Computed values

| Formula | Space group | Theory | Result |
|---|---|---|---|
| Zr₈Co₃Pd | C222 | r²SCAN | Zr 4d partial density of states at the Fermi level per eV per Zr atom 1.01; Co 3d partial density of states at the Fermi level per eV per Co atom 0.70; Pd 4d partial density of states at the Fermi level per eV per Pd atom 0.17 |
| TiTaNbMo | Imm2 | r²SCAN | Ti 3d partial density of states at the Fermi level per eV per Ti atom 1.14; Ta 5d partial density of states at the Fermi level per eV per Ta atom 0.79; Nb 4d partial density of states at the Fermi level per eV per Nb atom 1.04; Mo 4d partial density of states at the Fermi level per eV per Mo atom 0.56 |
| Ac3As2Se | Immm | r2SCAN+rVV10 | Ac 6d partial density of states at the Fermi level per eV per Ac atom 0.44; Ac 5f partial density of states at the Fermi level per eV per Ac atom 0.061; As 4s partial density of states at the Fermi level per eV per As atom 0.001; As 4p partial density of states at the Fermi level per eV per As atom 0.060; Se 4p partial density of states at the Fermi level per eV per Se atom 0.036 |
| Sc₃Au₄In | P4/mmm | r²SCAN | Sc 3d partial density of states at the Fermi level per eV per Sc atom 0.76; Au 5d partial density of states at the Fermi level per eV per Au atom 0.080; In 5s partial density of states at the Fermi level per eV per In atom 0.028; In 5p partial density of states at the Fermi level per eV per In atom 0.41 |
| Sc₄MgPdZn₂ | R-3m | r²SCAN | Sc 3d partial density of states at the Fermi level per eV per Sc atom 0.92; Pd 4d partial density of states at the Fermi level per eV per Pd atom 0.16; Zn 3d partial density of states at the Fermi level per eV per Zn atom 0.014 |
| Nb₅Mo₄Zn | P4/mmm | r²SCAN | Nb 4d partial density of states at the Fermi level per eV per Nb atom 0.41; Mo 4d partial density of states at the Fermi level per eV per Mo atom 0.54; Zn 3d partial density of states at the Fermi level per eV per Zn atom 0.016 |
| CeAm₂N₃ | Immm | r²SCAN | Ce 5d partial density of states at the Fermi level per eV per Ce atom 0.23; Ce 4f partial density of states at the Fermi level per eV per Ce atom 0.96; Am 6d partial density of states at the Fermi level per eV per Am atom 0.19; Am 5f partial density of states at the Fermi level per eV per Am atom 1.67; N 2p partial density of states at the Fermi level per eV per N atom 0.12 |
| Ca₃Zn₄Ge₂ | C2/m | r²SCAN | Ca 3d partial density of states at the Fermi level per eV per Ca atom 0.34; Zn 3d partial density of states at the Fermi level per eV per Zn atom 0.005; Ge 4s partial density of states at the Fermi level per eV per Ge atom 0.010; Ge 4p partial density of states at the Fermi level per eV per Ge atom 0.19 |
| Fe₂Al | C2/m | r²SCAN | Fe 3d partial density of states at the Fermi level per eV per Fe atom 0.54; Al 3p partial density of states at the Fermi level per eV per Al atom 0.19 |
| CaPd₄Si₂ | P4₂/mnm | r²SCAN | Ca 3d partial density of states at the Fermi level per eV per Ca atom 0.39; Pd 4d partial density of states at the Fermi level per eV per Pd atom 0.32; Si 3p partial density of states at the Fermi level per eV per Si atom 0.64 |
| CaPd₄As₃ | P4/mmm | r²SCAN | Ca 3d partial density of states at the Fermi level per eV per Ca atom 0.27; Pd 4d partial density of states at the Fermi level per eV per Pd atom 0.38; As 4s partial density of states at the Fermi level per eV per As atom 0.057; As 4p partial density of states at the Fermi level per eV per As atom 0.44 |
| Sr₂Mo₂N₅ | Pmm2 | r²SCAN | Sr 4d partial density of states at the Fermi level per eV per Sr atom 0.13; Mo 4d partial density of states at the Fermi level per eV per Mo atom 0.77; N 2p partial density of states at the Fermi level per eV per N atom 0.11 |
| Hf₃RhCu₂ | Cmmm | r²SCAN | Hf 5d partial density of states at the Fermi level per eV per Hf atom 1.20; Rh 4d partial density of states at the Fermi level per eV per Rh atom 0.26; Cu 3d partial density of states at the Fermi level per eV per Cu atom 0.23 |
| Ni7InSb2 | I4/mmm | r²SCAN | Ni 3d partial density of states at the Fermi level per eV per Ni atom 0.49; In 5s partial density of states at the Fermi level per eV per In atom 0.084; In 5p partial density of states at the Fermi level per eV per In atom 0.16; Sb 5s partial density of states at the Fermi level per eV per Sb atom 0.025; Sb 5p partial density of states at the Fermi level per eV per Sb atom 0.32 |
| Mg₄PdSn₃ | P4/mmm | r²SCAN | Pd 4d partial density of states at the Fermi level per eV per Pd atom 0.085; Sn 5s partial density of states at the Fermi level per eV per Sn atom 0.078; Sn 5p partial density of states at the Fermi level per eV per Sn atom 0.40 |
| Cr₃Ni₂Rh₆ | P-1 | r²SCAN | Cr 3d partial density of states at the Fermi level per eV per Cr atom 0.83; Ni 3d partial density of states at the Fermi level per eV per Ni atom 1.04; Rh 4d partial density of states at the Fermi level per eV per Rh atom 0.94 |